Simulation summary

Q: What does r2SCAN+rVV10 give for Br6CaRb4 (R-3c, no. 167)?
A: The mean on site force constant (Rb) is 28 N/m, the mean on site force constant (Ca) is 88 N/m and the mean on site force constant (Br) is 38 N/m.

Q: What does r2SCAN meta-GGA give for B6Ni20Sc3 (Fm-3m, no. 225)?
A: The mean on site force constant (Sc) is 155 N/m, the mean on site force constant (Ni) is 174 N/m and the mean on site force constant (B) is 155 N/m.